With rev-vdW-DF2, we obtain for atomic N on the Ru(10-10) surface (1.4 N atoms/nm², most stable site) a height h of N above the top atoms of the bare surface of 0.90 Å, a r(N–nearest Ru) of 1.91 Å and an AIM atomic charge q_N of -0.81 e.
Calculations on N at a subsurface interstitial site of Si-terminated C54-TiSi$_{2}$(111) (axes a < b < c, the most weakly bound atom of an adsorbed layer of 4.4 N atoms/nm² (3 per cell), with the others left on the surface, most stable site 2.15 to 4.3 Å deep) with rev-vdW-DF2 (remark: the clean surface is partly reconstructed) yield a height h of N above the top atoms of the bare surface of -3.27 Å, a r(N–nearest Si) of 1.82 Å, a r(N–nearest Ti) of 1.97 Å, a distance from N to its nearest N neighbor in the adlayer of 3.96 Å and an AIM atomic charge q_N of -2.13 e.